Task: estimate the r2SCAN+rVV10 result for a (100)-oriented TaCr₂MnO₈ surface (space group #65) (9.5 Å thick) (remark: not the ground state).
Answer: D(E) averaged from about 0.2 eV below to about 0.2 eV above E_F 0.260 states/eV per atom, spin polarization P close to the Fermi level 100 % and maximum local spin moment 3.453 μ_B

Q: What does PBEsol give for a (110)-oriented L21 InMnNi₂ surface (8.4 Å thick)?
A: The D(E) averaged from about 0.2 eV below to about 0.2 eV above E_F is 0.684 states/eV per atom, the spin polarization P close to the Fermi level is -18.63 % and the maximum local spin moment is 3.725 μ_B.

Q: What does LDA give for a (100) film of Cu₇Ag (thickness ≈ 7 Å)?
A: The D(E) averaged from about 0.2 eV below to about 0.2 eV above E_F is 0.317 states/eV per atom.

Q: What does PBEsol give for a (11-20)-oriented BaSbAs surface (space group #156) (12.0 Å thick)?
A: The D(E) averaged from about 0.2 eV below to about 0.2 eV above E_F is 0.392 states/eV per atom.

Task: estimate the mBEEF result for CuPdZrMg (space group #216).
Answer: D(E) averaged from about 0.2 eV below to about 0.2 eV above E_F 0.753 states/eV per atom and mean Fermi speed 4.240 10⁵ m/s

Task: estimate the HSE06 result for Ba5Ag (space group P4/mmm).
Answer: D(E) averaged from about 0.2 eV below to about 0.2 eV above E_F 1.108 states/eV per atom

Task: estimate the r2SCAN+SOC result for a (001)-oriented Zn₂YGe₂ surface (space group #63) (7.9 Å thick).
Answer: D(E) averaged from about 0.2 eV below to about 0.2 eV above E_F 0.382 states/eV per atom

Task: estimate the r2SCAN+rVV10 result for a (110)-oriented PtTiGe₂ surface (space group #26) (8.9 Å thick).
Answer: D(E) averaged from about 0.2 eV below to about 0.2 eV above E_F 0.544 states/eV per atom

Q: What does SOGGA give for the (10-10) surface of kotulskite (PdTe) (space group P63/mmc) (3.6 Å film)?
A: The D(E) averaged from about 0.2 eV below to about 0.2 eV above E_F is 0.602 states/eV per atom.

Q: What does r²SCAN give for a (001)-oriented CoMn₃Si surface (space group #198) (6.0 Å thick)?
A: The D(E) averaged from about 0.2 eV below to about 0.2 eV above E_F is 0.585 states/eV per atom, the spin polarization P close to the Fermi level is -36.52 % and the maximum local spin moment is 4.177 μ_B.

Task: estimate the mBEEF result for PbHgSr (space group #186) (remark: doubtful).
Answer: D(E) averaged from about 0.2 eV below to about 0.2 eV above E_F 0.204 states/eV per atom

Task: estimate the HISS result for a (11-20)-oriented Co₂Ir surface (space group #187) (3.9 Å thick) (remark: not the ground state).
Answer: D(E) averaged from about 0.2 eV below to about 0.2 eV above E_F 0.182 states/eV per atom

Q: What does PBEsol give for a (010)-oriented ordered In₀.₆Ga₀.₄Te surface (space group #12) (8.5 Å thick)?
A: The D(E) averaged from about 0.2 eV below to about 0.2 eV above E_F is 0.337 states/eV per atom.

Task: estimate the r2SCAN+D3(BJ) result for a sheet of SnVSe₄ (space group #12) (1 layer thick).
Answer: D(E) averaged from about 0.2 eV below to about 0.2 eV above E_F 0.329 states/eV per atom, spin polarization P close to the Fermi level 68.48 % and maximum local spin moment 1.364 μ_B

Q: What does PBEsol+SOC give for Tl₃Eu (space group #221)?
A: The D(E) averaged from about 0.2 eV below to about 0.2 eV above E_F is 1.070 states/eV per atom, the maximum local spin moment is 6.514 μ_B and the largest absolute orbital contribution to an atom's magnetic moment is 0.388 μ_B.

Task: estimate the r²SCAN result for a (010)-oriented Ga₂Pt₄Ca₃ surface (space group #12) (8.5 Å thick).
Answer: D(E) averaged from about 0.2 eV below to about 0.2 eV above E_F 0.478 states/eV per atom